DFT results

Compound  System  Functional  Remark  Energy of the crystal that it was cut from relative to the bulk α (corundum, R-3c) phase [meV per cation]
a free-standing (010) film of 7 cation layers cut from θ (C2/m) Al2O3  indexed on a 11.8 × 2.9 × 5.6 Å cell, bare  r2SCAN+rVV10  not checked against measurements  76.9